{"formula": "GaMo4Se8", "sg": "F-43m", "xc": "r2SCAN meta-GGA", "energy of formation [eV per atom]": -0.7}
{"formula": "monoclinic Ag₂PbO₂", "sg": "C2/c", "xc": "r2SCAN meta-GGA", "energy of formation [eV per atom]": -0.6}